Simulation summary

crystal	symmetry	method	remark	relative energy vs. the wurtzite polymorph [meV atom⁻¹]
tetragonal gallium nitride	P4_2/mnm	WC	doubtful: it includes the strain energy of another functional's geometry	58.03
NiAs-type beryllium sulfide	-	rev-vdW-DF2	-	498.2